Simulation summary

## AgTaS3 [R3c, rhombohedral]
PBE results
remark: doubtful
mean electronic dielectric constant ε∞: 14.60
directionally averaged long-wavelength refractive index: 3.821

## NaCl-type SrS
LDA results
mean electronic dielectric constant ε∞: 4.995
directionally averaged long-wavelength refractive index: 2.235
double refraction (ne − no): 0.000
experimental value: electronic permittivity = 4.4 (rock-salt), refractive index = 2.11 (at 590 nm)